Simulation summary

With derived from the relaxation of a second structure type (r²SCAN+rVV10), we obtain for MnTe in #216 a magnitude of the change in DFT bandgap relative to the rocksalt (B1) phase of 1.39 eV.